Simulation summary

PBE0-D3(BJ)//ωB97X-D3(BJ) run on the gas-phase ion-pair formation e⁻ + aniline → C6H6N⁺ (SMILES [NH]c1ccccc1) + H⁻ + e⁻ (remark: not checked against measurements) finished: thermochemical threshold at 0 K = 11.28 eV
ωB97M-V//ωB97X-D3(BJ) run on gas-phase ion-pair formation e⁻ + AlMe(NEtMe) → Al(NEtMe)⁺ + CH3⁻ + e⁻ (remark: not checked against measurements) finished: thermochemical threshold at 0 K = 9.10 eV
PBE0-D3(BJ)//ωB97X-D3(BJ) run on polar dissociation of an isolated LaH2(OH) molecule to LaH(OH)⁺ and H⁻ by electron impact (remark: not checked against measurements) finished: thermochemical threshold at 0 K = 7.43 eV
ωB97M-V//ωB97X-D3(BJ) run on gas-phase dissociative ionization e⁻ + BCl(OEt) → BCl⁺ + OEt + 2 e⁻ (remark: not checked against measurements; a structure keeps a stray imaginary mode) finished: thermochemical threshold at 0 K = 13.93 eV
r2SCAN-D4//ωB97X-D3(BJ) run on the gas-phase dissociative ionization e⁻ + RhOF → RhF⁺ + O + 2 e⁻ (remark: not checked against measurements) finished: thermochemical threshold at 0 K = 13.54 eV
r2SCAN-D4//ωB97X-D3(BJ) run on the gas-phase dissociative ionization e⁻ + InMe2(SiMe3) → InMe(SiMe3) + CH3⁺ + 2 e⁻ (remark: not checked against measurements) finished: thermochemical threshold at 0 K = 12.53 eV
r2SCAN-D4//ωB97X-D3(BJ) run on the gas-phase dissociative ionization e⁻ + Nb(NtBu)Br → NbBr + NtBu⁺ (rearranged) + 2 e⁻ (remark: not checked against measurements) finished: thermochemical threshold at 0 K = 11.20 eV
B2GP-PLYP-D3(BJ)//ωB97X-D3(BJ) run on gas-phase electron-impact dissociative ionization WF2Cl + e⁻ → F⁺ + WFCl + 2e⁻ (remark: not checked against measurements; a ground state's spin is unsure) finished: thermochemical threshold at 0 K = 22.83 eV
B2GP-PLYP-D3(BJ)//ωB97X-D3(BJ) run on gas-phase dissociative electron attachment e⁻ + Zr(NMe2)(OH)3 → Zr(NMe2)(OH)2 + OH⁻ (remark: not checked against measurements) finished: thermochemical threshold at 0 K = 3.62 eV
B2GP-PLYP-D3(BJ)//ωB97X-D3(BJ) run on e + NbOF3 → O + NbF3+ + 2e (dissociative ionization, gas phase) (remark: not checked against measurements) finished: thermochemical threshold at 0 K = 16.22 eV
CCSD(T)//ωB97X-D3(BJ) run on gas-phase ion-pair formation e⁻ + InH(OEt) → InH⁻ + OEt⁺ (rearranged) + e⁻ (remark: not checked against measurements) finished: thermochemical threshold at 0 K = 7.86 eV
PBE0-D3(BJ)//ωB97X-D3(BJ) run on gas-phase electron-impact dissociative ionization ZrOBr + e⁻ → Br⁺ + ZrO + 2e⁻ (remark: not checked against measurements; a ground state's spin is unsure) finished: thermochemical threshold at 0 K = 16.01 eV
PBE0-D3(BJ)//ωB97X-D3(BJ) run on gas-phase ion-pair formation e⁻ + AlMe2(OEt) → AlMe(OEt)⁺ + CH3⁻ + e⁻ (remark: not checked against measurements) finished: thermochemical threshold at 0 K = 9.84 eV
CCSD(T)//ωB97X-D3(BJ) run on gas-phase electron-impact dissociative ionization TeO2F2 + e⁻ → O⁺ + TeOF2 + 2e⁻ (remark: not checked against measurements) finished: thermochemical threshold at 0 K = 15.51 eV
PBE0-D3(BJ)//ωB97X-D3(BJ) run on gas-phase dissociative electron attachment e⁻ + Mg(OEt)2 → Mg(OEt) + OEt⁻ (remark: not checked against measurements) finished: thermochemical threshold at 0 K = 2.25 eV
r2SCAN-D4//ωB97X-D3(BJ) run on the gas-phase ion-pair formation e⁻ + RuOF4 → RuOF3⁺ + F⁻ + e⁻ (remark: not checked against measurements) finished: thermochemical threshold at 0 K = 10.47 eV
r2SCAN-D4//ωB97X-D3(BJ) run on gas-phase dissociative ionization e⁻ + SiMe(OEt) → Si(OEt) + CH3⁺ + 2 e⁻ (remark: not checked against measurements) finished: thermochemical threshold at 0 K = 13.06 eV
ωB97M-V//ωB97X-D3(BJ) run on gas-phase electron-impact dissociative ionization LaCl3(C2H4) + e⁻ → C2H4⁺ + LaCl3 + 2e⁻ (remark: not checked against measurements) finished: thermochemical threshold at 0 K = 10.92 eV
PBE0-D3(BJ)//ωB97X-D3(BJ) run on gas-phase ion-pair formation e⁻ + AlH(NMe3) → AlH⁻ + NMe3⁺ + e⁻ (remark: not checked against measurements) finished: thermochemical threshold at 0 K = 7.99 eV
ωB97M-V//ωB97X-D3(BJ) run on gas-phase dissociative electron attachment e⁻ + Ga(C5Me5) → Ga⁻ + C5Me5 (remark: not checked against measurements; an atom's spin-orbit lowering may be too small) finished: thermochemical threshold at 0 K = 3.16 eV
ωB97M-V//ωB97X-D3(BJ) run on gas-phase dissociative ionization e⁻ + Cu(acac)(CNMe) → Cu(CNMe)⁺ + acac + 2 e⁻, CNMe: methyl isocyanide, acac: acetylacetonato (remark: not checked against measurements) finished: thermochemical threshold at 0 K = 9.76 eV
ωB97M-V//ωB97X-D3(BJ) run on gas-phase electron-impact dissociative ionization C2Cl4 + e⁻ → Cl⁺ + CCl2CCl + 2e⁻, parent molecule: tetrachloroethylene finished: thermochemical threshold at 0 K = 16.84 eV
r2SCAN-D4//ωB97X-D3(BJ) run on the gas-phase dissociative ionization e⁻ + FeOCl → FeCl⁺ + O + 2 e⁻ (remark: not checked against measurements; a ground state's spin is unsure) finished: thermochemical threshold at 0 K = 13.06 eV
PBE0-D3(BJ)//ωB97X-D3(BJ) run on dissociative electron attachment to gas-phase AlBrI2 yielding I⁻ and AlBrI (remark: not checked against measurements) finished: thermochemical threshold at 0 K = 0.34 eV